DFT results

r²SCAN+rVV10 gives SF6 adsorbed on TiN(111) terminated by a complete O layer on the sites of the next N layer (undissociated, 1.08 molecules/nm²) (remark: an idealized termination; at best metastable, as a reacted form is lower in r2SCAN+rVV10) a shortest nonbonded F···Ti distance between adsorbate F and surface Ti of 3.60 Å and a largest adsorption-induced change in S-F bond length of -0.001 Å. r²SCAN+rVV10 gives NF3 adsorbed on fluorinated rutile TiO2(110), with 5.2 terminal F and 5.2 bridging F per nm² (coverage 0.87 per nm², intact) (remark: the surface is metastable, as it has a lower form) a shortest nonbonded F···Ti distance between adsorbate F and surface Ti of 3.68 Å and a largest adsorption-induced change in F-N bond length of 0.004 Å.